First-principles data

SCAN predicts that L12 LuPt3 in Pm-3m, cubic has a formation enthalpy of -1.19 eV/atom. GGA-PBE predicts that β-CdP2 in P43212 has a static relative permittivity of 11.9.